Computed values

r²SCAN+U shifted to the HSE06 gap gives rhombohedral Cs2CoU3O12 (No. 166) a refractive index at 589 nm (across c) of 2.40 and a refractive index at 589 nm (along c) of 2.64.